Calculations on CsRb3Gd4Te8 (R-3m, no. 166) with GGA-PBEsol yield a C33 of 49.80 GPa, a C44 of 19.33 GPa, a max. atomic spin moment ms of 6.956 μB, a νH of 0.260, a speed of sound (longitudinal, polycrystalline) of 2.978 km s⁻¹ and a shear sound speed (polycrystalline) of 1.697 km s⁻¹.